o-HfO2 [Pca2_1], Sr at the Hf position adjacent to F at the O position, charge 0, spin 1/2, on the O site with 3 Hf at a mean 2.10 Å, about C1 symmetry, nucleus: Hf with 7 O at 2.02 to 2.27 Å, 2.08 Å from the atom with the most spin
functional: PBEsol on HSE06 geometries
remark: this charge is never the stable one; the electron may be partly the host's own; the isotropic part lacks core polarization
Hf-177 isotropic HFCC: -18.5 MHz
dipolar ¹⁷⁷Hf hyperfine coupling constant T (A∥ = a_iso + 2T): -0.71 MHz